First-principles data

splitting of CH₃C(C)C(CH)O* into co-products CH₃C(C)CO* and CH* on the (0001) face of ruthenium by optB88-vdW//rev-vdW-DF2 (remark: the same calculation in rev-vdW-DF2 missed its lab check) → energy barrier for the surface reaction from the adsorbed initial state 0.43 eV
CH₃O(a) → CH₃(a) + O(a) on the Mo(111) facet by optB88-vdW//rev-vdW-DF2 (remark: the same calculation in rev-vdW-DF2 missed its lab check) → energy barrier for the surface reaction from the adsorbed initial state 1.27 eV